Calculated properties

MoCl5 on anatase TiO2(101) with a fluorinated surface of 5.2 terminal F and 5.2 bridging F per nm², molecular adsorbate, areal density 0.86 nm⁻²
functional: HSE06-D3//r2SCAN+rVV10
remark: not checked against measurements; the program warned about an electronic state; the gap nearly closes, so it's sensitive to the cell and method
adsorption energy E_ads (negative = exothermic): -0.59 eV

MoOCl3 adsorbed on Si-terminated Mo3Si(110) precovered with 17.7 Si per nm², 1.35 nm² cell
functional: rev-vdW-DF2
remark: this method missed its lab check on clean surfaces; the surface itself rearranges; an adsorbed state may be short-lived; the search may have missed a lower arrangement of the layer
E_ads (negative if bound): -2.83 eV
E_ads − E_ads(clean surface), positive if weaker: 0.42 eV

C6H6 adsorbed on Ru/Si-terminated CsCl-type RuSi(110) precovered with 14.4 Si per nm², 0.97 nm² cell
functional: optB88-vdW//rev-vdW-DF2
remark: the same calculation in rev-vdW-DF2 missed its lab check on clean surfaces
E_ads (negative if bound): -0.64 eV

GeH4 adsorbed on Si(111), with one CH3 on each top Si atom, coverage 0.87 per nm², intact
functional: RPBE-D3//r2SCAN+rVV10
remark: not checked against measurements
adsorption energy E_ads (negative = exothermic): -0.15 eV